1. ferroelectric LiNbO$_3$ (space group R3c), Br substitutional on O: r2SCAN meta-GGA distance from the Br atom to its nearest neighbour, Li (charge 0) 2.27 Å, displacement of the Br atom from the lattice site (charge 0) 0.35 Å